Calculations on the W_Cu-H_i pair in copper in Fm-3m (supercell of 108 sites, pair distance 4.04 Å, 1 shared host neighbour, H with 6 neighbouring Cu) with PBEsol on rescaled r²SCAN geometries (remark: not checked against measurements) yield a binding energy (positive if they attract) of 0.043 eV.
With scalar-relativistic ωB97M-V, we obtain for an isolated pair of neutral I and Re atoms (lowest electronic state found, relative to the separate atoms) (remark: not checked against measurements; lacks spin-orbit coupling, which matters here) an interaction energy (1.2 Å apart) of 136.1 eV, an interaction energy (1.3 Å apart) of 91.00 eV, an interaction energy (1.4 Å apart) of 60.14 eV, an interaction energy (1.5 Å apart) of 39.56 eV, an interaction energy (1.6 Å apart) of 25.61 eV and an interaction energy (1.8 Å apart) of 9.409 eV.
With RPBE ΔSCF on r²SCAN+rVV10 geometries, we obtain for a C atom (in CH3; bonded to 3 H, and to 2 Rh of the surface; one of 2 alike) of reacted SiMe3(NHSiMe3) (split into C4H13NSi2 (on Rh) and 2 × CH3 (on Rh)) on adsorbate-free Rh (111) facet (surface coverage 1.01 nm⁻²) (remark: not checked against measurements; other products may be lower) a core-level C 1s binding-energy shift (relative to C bonded to 3 H and Si in gaseous SiMe3(NHSiMe3), after adding the adsorbate-free surface's work function) of -0.48 eV.
Calculations on an O atom (neighbours Zn at 1.99 Å (which has 4 O), In at 2.13 Å (5 O), In at 2.29 Å (5 O), In at 2.37 Å (6 O)) in a-InGaZnO4 model prepared by cooling at 270 K/ps (quenched sample no. 3, free of defects, convolved with a 1 eV broadening function, energies calibrated on the observed peak of ZnO) with LAK with a full core hole on r²SCAN geometries (remark: not checked against measurements; a learned potential made the glass) yield a peak cross-section of the O K-edge absorption (1st of 3 peaks) of 0.86 Mb, a peak cross-section of the O K-edge absorption (2nd of 3 peaks) of 0.88 Mb and a peak cross-section of the O K-edge absorption (3rd of 3 peaks) of 0.87 Mb.
With ωB97M-V//r²SCAN+rVV10, we obtain for Mo(CO)6 adsorbed on a full inhibitor layer of butanoic acid (bound by nPrCOOH + OH* → C4H7O2* + H2O; 4.5 per nm²) on amorphous Al2O3 with 7.2 OH/nm² (1.11 nm² periodic slab model) (remark: not checked against measurements; one patch of a glass that a learned potential made; the slab has a lower form) a molecular adsorption energy (negative if bound) of -0.54 eV.
With PBEsol, we obtain for Au4/Ir(111) (most favorable adsorption geometry found, cluster unreacted with the surface) (remark: the same calculation in r2SCAN+rVV10 missed its lab check; a larger cell may hold a lower, longer shape) a binding energy per atom against isolated adatoms (positive if bound) of 0.20 eV, an energy to detach one atom as an isolated adatom of 0.36 eV, an energy per atom relative to the bulk metal of 0.17 eV, a binding energy per atom against free atoms (positive if bound) of 3.56 eV and an energy to split into adsorbed clusters of 2 and 2 atoms of 0.45 eV.
Calculations on the band of the Si-H stretch of SiH bonded to two Cl and Si (one mode per cell) at the reacting site after the step SiHCl3(g) → SiHCl2* + Cl* (at two bonded surface atoms (bare Si and bare Si)) on otherwise hydrogen-terminated Si(110) surface (slab model with a cell area of 1.3 nm²) with r²SCAN+rVV10 (remark: the product may have lower forms) yield a mean length of the stretching bonds of 1.473 Å and a Cartesian force constant between the bond's two atoms (along the bond) of 17.7 eV/Å².
With harmonic transition-state theory on RPBE//rev-vdW-DF2, we obtain for the reaction Mo((CH3)3CN)2(N(CH3)2)2* → Mo((CH3)3CN)2(CH3NCH2)(N(CH3)2)* + H* on Si-terminated hexagonal MoSi2(10-11) (remark: further bonds break past the saddle; the reactant is unbound in this method, so this means little) a log10 of the forward rate constant in s⁻¹ (200 °C) of 1.1, a log10 of the forward rate constant in s⁻¹ (300 °C) of 3.2 and a log10 of the forward rate constant in s⁻¹ (400 °C) of 4.7.
Calculations on the gas-phase DI process SnH2(CF3) + e⁻ → CF3 + [SnH2]⁺ (loosely bound adduct of its fragments) + 2 e⁻ with PBE0-D3(BJ)//ωB97X-D3(BJ) (remark: not checked against measurements) yield a thermochemical threshold energy at 0 K of 9.37 eV.
With r²SCAN+rVV10, we obtain for B2H6/a-SiO2 (dried surface, strained exposed Si, 1.4 free OH nm⁻²) (adsorbed without dissociation, 0.69/nm²) (remark: one small patch, and a learned potential made the glass; the surface is metastable, as it has a lower form) a shortest nonbonded distance from adsorbate H to surface H of 1.99 Å and a largest change in B-H bond length on adsorption of 0.010 Å.
With LAK on r²SCAN geometries, we obtain for an In atom (bonded to 6 O at 2.11 to 2.32 Å) in In-Ga-Zn oxide (amorphous, 5:1:6 metal atomic ratio) (melt-quench model no. 4, without defects) (remark: such values missed their lab check, which had only other elements; a learned potential made the glass) a quadrupole coupling C_Q of ¹¹⁵In of -195 MHz.
With ωB97M-V//ωB97X-D3(BJ), we obtain for gaseous WI3 (name: tungsten triiodide) a W 5d share of the extra electron's orbital in the relaxed anion of 62 %, a I 5p share of the extra electron's orbital in the relaxed anion of 32 % and a root-mean-square radius of the extra electron's orbital in the relaxed anion of 2.1 Å.
With r²SCAN on a learned potential's geometries, we obtain for an extra H atom in amorphous Ti42Si8N50 (mean over cells) (remark: a learned potential made the glass) a mean hop length along the easiest endless path of 1.7 Å.
Calculations on coherently strained Al on Au(100) (film thickness 1 ML) with r²SCAN+rVV10 yield a work function of 4.89 eV, a shortest distance from the first layer to substrate Au of 2.73 Å, a Bader charge per atom of the first layer of 0.92 e and a magnitude of the top layer's Hirshfeld spin moment per atom of 0.00 μB.
Calculations on P(Nb) in B-niobium pentoxide in C2/c (μi = μi(pure element) for every species) with r²SCAN with HSE06 band edges (remark: not checked against measurements) yield a formation energy with Fermi level in mid gap of 4.10 eV and a most stable charge with Fermi level in mid gap of 0.00 e.
With CCSD(T)//PBE0-D3(BJ), we obtain for the gas-phase reaction Zr(OMe)3(OtBu) → Zr(OH)(OMe)3 + Me2C=CH2 (remark: not checked against measurements) an activation enthalpy at 298 K (one step) of 261.9 kJ/mol.
With r²SCAN+rVV10//rev-vdW-DF2, we obtain for Hf(NH2)(HI)I2(ads) → Hf(NH2)I2(ads) + HI(ads) on mixed-terminated (Hf/N) HfN(100) (remark: the same calculation in rev-vdW-DF2 missed its lab check; the program warned about an electronic state; freeing the products takes more than this barrier; a reactant or product has no intact minimum) an activation barrier from the adsorbed reactant of 0.17 eV.
With HSE06, we obtain for La on Hf's site in monoclinic HfO2 in P21/c (charge 0, spin 1/2, about C1 symmetry, nucleus: Hf with 7 O at 2.02 to 2.46 Å, 2.04 Å from the atom with the most spin) a net spin on the atom (in its Voronoi cell) of -0.014 electrons, a net s spin on the atom (in its PAW sphere) of -0.001 electrons, a net p spin on the atom (in its PAW sphere) of -0.001 electrons and a net d spin on the atom (in its PAW sphere) of -0.014 electrons.
With PBEsol ΔSCF on r²SCAN+rVV10 geometries, we obtain for an F atom (bonded to Hf; one of 2 alike) of intact adsorbed HfF4 on (2×2)-O/Ru(0001) (0.25 ML, hcp hollow) (surface coverage 0.99 nm⁻²) (remark: not checked against measurements) a core-level F 1s binding-energy shift (relative to F bonded to Hf in gaseous HfF4, after adding the adsorbate-free surface's work function) of -3.10 eV.
Calculations on the dissociation of adsorbed CH2N into adsorbed CH2 and N on Mo/N-terminated β-Mo2N(001) with harmonic transition-state theory on RPBE//rev-vdW-DF2 yield a log10 of the forward rate constant in s⁻¹ (200 °C) of 0.7, a log10 of the forward rate constant in s⁻¹ (300 °C) of 2.9, a log10 of the forward rate constant in s⁻¹ (400 °C) of 4.5 and a log10 of the backward rate constant in s⁻¹ (300 °C, per site at unit coverages) of -0.7.
Calculations on interstitial H near the interface of amorphous Al2O3 on amorphous In3GaZn2O8 (2.8 Å into the amorphous In3GaZn2O8 from interface 1, bonded to 1 O at charge +1, bonded to 1 In + 1 Zn at charge -1) with HSE06 (remark: one site in one model) yield a net spin moment (charge state -1) of 0.00 μB, a length of the H atom's shortest bond, to Zn (charge state -1) of 1.713 Å and an intrinsic atomic orbital (IAO) charge of the H atom (charge state -1) of -0.36 e.
With ωB97M-V//ωB97X-D3(BJ), we obtain for the gas-phase reaction HfCpCl3 + Si(OH)3(Si(OH)3) → Hf(Si(OH)3)CpCl2 + SiCl(OH)3 (second reactant: a molecular model of an oxygen vacancy, which is an Si-Si bond; surface modeled: silica) (remark: another of the model's groups binds in the highest saddle, which may lie too low) a Eckart tunneling factor at the highest transition state (100 °C) of 1, a Eckart tunneling factor at the highest transition state (200 °C) of 1, a Eckart tunneling factor at the highest transition state (300 °C) of 1 and a Eckart tunneling factor at the highest transition state (400 °C) of 1.
With ωB97X-D3(BJ), we obtain for the transition state of the gas-phase abstraction Ir(MeCp)(cod) + OH → Ir(cyclo[CH2CH2CHCHCH2CHCHCH])(MeCp) + H2O (doublet path; cod: 1,5-cyclooctadiene) a C-H distance (breaking bond) of 1.18 Å, a C-H Mayer bond order (breaking bond) of 0.74, a O-H distance (forming bond) of 1.43 Å and a O-H Mayer bond order (forming bond) of 0.28.
With PBE0-D3(BJ)//ωB97X-D3(BJ), we obtain for the gas-phase ion-pair formation e⁻ + MoCp(CO) → MoCp⁻ + CO⁺ + e⁻ (remark: not checked against measurements; a ground state's spin is unsure) a thermochemical threshold energy at 0 K of 15.36 eV.